DFT results

When an O atom (neighbours Zn at 2.00 Å (which has 4 O), Zn at 2.00 Å (4 O), In at 2.11 Å (4 O), In at 2.16 Å (5 O); 2.52 Å from the defect) at an O vacancy holding one H (charge +1; as H on metal; the missing O was bonded to 1 In, 1 Ga and 1 Zn; nearest metals Ga at 2.0 Å, In at 2.1 Å, Zn at 2.7 Å, In at 3.1 Å and Ga at 3.4 Å) in amorphous InGaZnO4 generated with a cooling rate of 270 K/ps is calculated with r2SCAN (remark: not checked against measurements; a learned potential made the glass; without the cell's charged background, about 0.2 eV higher per unit of positive charge; with the core hole its sign may differ), the initial-state O 1s binding-energy shift (relative to its element's mean in the defect-free film) is 0.62 eV and the initial-state O 1s binding-energy shift (relative to the same atom without the defect) is 0.44 eV.